r²SCAN run on LaAuAs2 (space group P4/nmm, No. 129) finished: minimum Au–As interatomic distance = 2.75 Å, shortest As–As distance = 2.92 Å, minimum La–As interatomic distance = 3.09 Å
r²SCAN+rVV10 run on AlSe (space group P-6m2, No. 187) finished: shear elastic modulus = 18.5 GPa, elastic modulus (E) = 46.3 GPa, Poisson's ratio = 0.25, D_calc = 3.52 g/cc, K = 25.5 GPa, AU = 3.5
r²SCAN run on IrGe2 (space group Cmce, No. 64) finished: spectral reflectance R(λ) at 450 nm = 42 %, spectral reflectance R(λ) at 550 nm = 43 %, spectral reflectance R(λ) at 633 nm = 50 %, spectral reflectance R(λ) at 650 nm = 50 %
r²SCAN+U+rVV10 run on Cs2TlCuBr5 (space group Cmc21, No. 36) finished: avg. Bader vol. (Cs) = 37.7 Å3, avg. Bader vol. (Tl) = 26.6 Å3, avg. Bader vol. (Cu) = 16.4 Å3, avg. Bader vol. (Br) = 40.2 Å3
r²SCAN run on Ra2YBiO6 (space group Fm-3m, No. 225) finished: avg. Bader vol. (Ra) = 26.3 Å3, avg. Bader vol. (Y) = 11.9 Å3, avg. Bader vol. (Bi) = 12.1 Å3, avg. Bader vol. (O) = 14.5 Å3
r²SCAN+U run on BaAc2Mn2O7 (space group I4/mmm, No. 139) finished: ε1 at 633 nm = 1.3, imaginary part of the dielectric function at 633 nm = 2.0
r²SCAN run on YScCr2B8 (space group Pmc21, No. 26) finished: ħω_p = 0.74 eV, root-mean-square Fermi velocity = 2.30 ×10⁵ m/s, product of electrical resistivity ρ and carrier mean free path λ = 216 ×10⁻¹⁶ Ω m², minimum plasma frequency = 0.63 eV, maximum Drude plasma frequency = 0.79 eV, ρ0λ along the best axis = 182 ×10⁻¹⁶ Ω m²
r²SCAN run on ordered Zr0.5Ti0.5Fe (space group Fm-3m, No. 225) finished: Zr 4d contribution to N(EF) in states per eV per Zr atom = 0.50, Ti 3d contribution to N(EF) in states per eV per Ti atom = 0.42, Fe 3d contribution to N(EF) in states per eV per Fe atom = 0.74